Task: estimate the r²SCAN+rVV10 result for C10H12N4O3 (No. 4).
Answer: effective mass of electrons 6.70 m_e

Q: What does r²SCAN+rVV10 give for AgCdCl3 (C2/m)?
A: The effective mass of electrons is 0.34 m_e.